Computed values

Within RPBE on r2SCAN+rVV10 geometries, a tetragonal PbTiO3(001) thin film (space group P4mm) with platinum (001) top and bottom electrodes shorted together (16 cation planes thick, ending in TiO2 below and PbO above, fcc Pt strained to fit the film, abrupt single-domain model, polarized toward the top interface) (remark: the same calculation in HSE06 missed its lab check) is found to have an n-type Schottky barrier with polarisation pointing away from the interface of 0.84 eV, a Φn (P pointing toward the interface) of 0.78 eV, a hole barrier Φh at the interface with negative bound polarization charge of 0.95 eV and an EF − EV at the interface that the polarisation points towards of 1.01 eV.
a shorted capacitor of polar (Pca21) Hf0.5Zr0.5O2 (111) between Ru(0001) electrodes (6 cation planes thick, ordered alloy, hcp Ru strained to fit the film, abrupt single-domain model, polarization counted from cubic fluorite, with 1/2 H added for each outermost cation at its top interface, polarized toward the top interface) was studied in LDA on r2SCAN+rVV10 geometries (remark: the same calculation in HSE06 missed its lab check), where its n-type Schottky barrier with polarisation pointing away from the interface equals 1.51 eV, its Φn (P pointing toward the interface) equals 1.59 eV, its hole barrier Φh at the interface with negative bound polarization charge equals 2.47 eV and its EF − EV at the interface that the polarisation points towards equals 2.39 eV.
(001)-oriented polar orthorhombic Hf0.5Zr0.5O2 (space group Pca2_1) between short-circuited (110)-oriented molybdenum electrodes (8 cation planes thick, ordered alloy, bcc Mo strained to fit the film, abrupt single-domain model, polarization counted from cubic fluorite, with W in place of all the outermost cations and 1 O added for each outermost cation at its top interface, polarized away from the top interface) was studied in HSE06 band edges on the r2SCAN+rVV10 line-up (remark: this method missed its lab check; the film became distorted at an interface), where its n-type Schottky barrier with polarisation pointing away from the interface equals 2.66 eV, its Φn (P pointing toward the interface) equals 1.89 eV, its hole barrier Φh at the interface with negative bound polarization charge equals 3.13 eV and its EF − EV at the interface that the polarisation points towards equals 3.90 eV.
a shorted capacitor of polar (Pca21) Hf0.5Zr0.5O2 (001) between W(110) electrodes (8 cation planes thick, ordered alloy, bcc W strained to fit the film, abrupt single-domain model, polarization counted from cubic fluorite, with Ta in place of all the outermost cations and 1/2 O added for each outermost cation at its top interface, polarized toward the top interface) was studied in RPBE on r2SCAN+rVV10 geometries (remark: the same calculation in HSE06 missed its lab check), where its n-type Schottky barrier with polarisation pointing away from the interface equals 1.37 eV, its Φn (P pointing toward the interface) equals 1.03 eV, its hole barrier Φh at the interface with negative bound polarization charge equals 2.79 eV and its EF − EV at the interface that the polarisation points towards equals 3.12 eV.
a shorted capacitor of tetragonal (P4mm) PbTiO3 (001) between RuO2-ended SrRuO3(001) electrodes (17 cation planes thick, ending in PbO, cubic perovskite SrRuO3 strained to fit the film, abrupt single-domain model, with Ba in place of all the outermost cations at its top interface, polarized away from the top interface) was studied in RPBE on r2SCAN+rVV10 geometries (remark: the same calculation in HSE06 missed its lab check; sensitive to spin; a band edge is near the Fermi level in r2SCAN+rVV10, so carriers may spill into the film), where its n-type Schottky barrier with polarisation pointing away from the interface equals 1.33 eV, its Φn (P pointing toward the interface) equals -0.02 eV, its hole barrier Φh at the interface with negative bound polarization charge equals 0.37 eV and its EF − EV at the interface that the polarisation points towards equals 1.72 eV.